formula & symmetry & case & measured & method & remark & result \\
\hline
(0001)-oriented rhombohedral Nd$_{2}$Fe$_{15}$Al$_{2}$ surface & R-3m & - & - & r2SCAN & - & surface energy 1.9 J/m2 \\
trigonal Fe$_{2}$Si & P-3m1 & - & Fe2Si (phase not stated): density 7 g/cm³ & r2SCAN & - & density 7.35 g/cm³; energy above competing phases 28 meV/atom; cohesive energy 4.87 eV/atom; states at Fermi level 0.27 per eV per atom \\
Co2RhS4 & Imma & (001) surface & - & r2SCAN & may be polar & surface energy 0.9 J/m2 \\
β-VTeO$_{4}$ & - & - & - & r2SCAN+DMFT on the frontier bands at 600 K, paramagnetic & - & gap of the paramagnet by DMFT on the frontier bands 3.28 eV; lasting local moment by DMFT on the frontier bands 1 μB \\
Ba3Ta5O15 & P4/mbm & - & - & r2SCANh & - & density 8.18 g/cm³; energy above competing phases 1 meV/atom \\
monoclinic Fe$_{2}$P$_{2}$O$_{7}$ & P2$_{1}$/c & - & - & r2SCAN+U & - & largest atomic moment 3.44 μB; magnetisation 0.00 T; lead of parallel spins over the best other order -2 meV per magnetic atom \\
Zr2CuGeSi3 & Cmcm & (171) surface & - & r2SCAN & - & surface energy 1.7 J/m2 \\
Cs2Bi2O5 & P1 & - & - & r2SCAN+rVV10 & - & density 6.43 g/cm³; energy above competing phases 18 meV/atom; cohesive energy 3.67 eV/atom \\
tetragonal Hf$_{2}$Ni & I4/mcm & - & - & r2SCAN & - & density 12.98 g/cm³; energy above competing phases 13 meV/atom; cohesive energy 6.11 eV/atom; states at Fermi level 0.65 per eV per atom \\
(110)-oriented kesterite-type Cu$_{2}$ZnSiTe$_{4}$ surface & - & - & - & r2SCAN+rVV10 & - & surface energy 0.6 J/m2 \\
tetragonal Zn$_{2}$Fe$_{2}$OTe$_{3}$ & P-4m2 & - & - & r2SCAN & - & energy of formation -0.3 eV/atom \\
monoclinic Sb$_{2}$TeS$_{2}$ & C2/m & - & - & G0W0@r2SCAN (with r2SCAN's spin-orbit coupling added) & - & calculated least direct gap by G0W0 with spin-orbit coupling 0.87 eV; calculated excess of the least direct gap over the band gap by G0W0 with spin-orbit coupling 0.12 eV \\
hexagonal LiBaPO$_{4}$ & P6$_{3}$ & - & - & diffusion Monte Carlo on cohesion (with LDA's fixed nodes, against r2SCAN) & - & correction by diffusion Monte Carlo to the cohesive energy 0.00 eV per atom \\
cubic SrF$_{2}$ & - & - & formation enthalpy -1223 kJ/mol, or -4.225 eV/atom (298 K) & r2SCAN & - & energy of formation -4.2 eV/atom \\
rhombohedral LiSr$_{3}$RuO$_{6}$ & R-3c & - & - & r2SCAN & - & energy of formation -2.5 eV/atom \\
monoclinic PON$_{9}$ & P2$_{1}$/c & - & - & HSE06+D3 & - & net moment 0.0 μB/atom \\
(231)-oriented tetragonal VPt$_{4}$ surface & I4/m & - & - & r2SCAN & - & surface energy 2.0 J/m2 \\
tetragonal MgTi$_{2}$O$_{4}$ & - & - & - & r2SCAN & - & calculated least direct gap 0.31 eV \\
ScTiCo2 & Fm-3m & double counting: fixed, bands: pbesol, kelvin: 600 & - & PBEsol+DMFT at 600 K with a fixed double counting, paramagnetic & - & paramagnet's gap by DMFT 0.0 eV; mass enhancement by DMFT 1.61; electronic heat capacity coefficient γ by DMFT, per formula unit 18.1 mJ/(mol K²); lasting local moment by DMFT 0.37 μB; largest instantaneous local moment along one axis by DMFT 1.62 μB \\
NbCrGe & P-62m & double counting: fixed, bands: pbesol, kelvin: 600 & - & PBEsol+DMFT at 600 K with a fixed double counting, paramagnetic & - & paramagnet's gap by DMFT 0.0 eV; mass enhancement by DMFT 1.40; electronic heat capacity coefficient γ by DMFT, per formula unit 5.0 mJ/(mol K²); paramagnet's largest lasting local moment along one axis by DMFT 0.40 μB; largest instantaneous local moment along one axis by DMFT 2.04 μB \\
triclinic NaYCl$_{4}$ & P-1 & - & - & r2SCAN+rVV10 & - & density 2.88 g/cm³; energy above competing phases -1 meV/atom; cohesive energy 4.31 eV/atom \\
orthorhombic Ti$_{2}$NbC$_{3}$ & Immm & - & - & r2SCAN & - & highest vibration at Γ, without the longitudinal shift 676 cm⁻¹ \\
BaMgSbF & P4/nmm & - & - & G0W0@r2SCAN, before the exciton & - & calculated band gap by G0W0, before the exciton 2.26 eV \\
LiZnP & F-43m & (110) surface & - & r2SCAN & - & ionization energy 5.0 eV \\
(100)-oriented antiperovskite Sc$_{3}$InN surface & - & - & - & r2SCAN & - & surface energy 1.5 J/m2 \\
triclinic Sr$_{5}$Ti$_{5}$O$_{13}$ & P-1 & - & - & r2SCAN & - & shear modulus 78 GPa; Young's modulus 198 GPa \\
Hf3ZrO8 & I-42m & - & - & r2SCAN & - & shear modulus 63 GPa; Young's modulus 171 GPa \\
orthorhombic Ca$_{4}$N$_{2}$S & Cmcm & - & - & r2SCAN+rVV10 & - & density 2.79 g/cm³; energy above competing phases 12 meV/atom; cohesive energy 4.49 eV/atom \\
rhombohedral Zn$_{2}$TeSe & R3m & - & - & r2SCAN & - & energy of formation -0.7 eV/atom \\
Co8N & Fm-3m & (110) surface & - & r2SCAN & - & work function 4.5 eV \\
cubic Nb$_{2}$TcOs & Fm-3m & - & - & derived from VASP (r2SCAN) and from the RPA on formation and cohesion (on r2SCAN's orbitals) & - & excess of the RPA's formation energy over the functional's 0.043 eV per atom \\
triclinic NiAsO$_{3}$ & P1 & - & - & r2SCAN+U & - & volume 12 Å³/atom \\